Q: What does PBEsol give for Nb on the Si site in 4H-silicon carbide (4H, site Si_k, q = -1, 2S = 2) (remark: rough, as its electronic state depends on the k-points; sensitive to a small gap between the defect's levels)?
A: The Nb–C bond-stretching stiffness for each of the 3 C atoms closest to Nb is 13.9 eV/Å² and the bond-stretching force constant k between Nb and its 4th closest C atom is 7.0 eV/Å².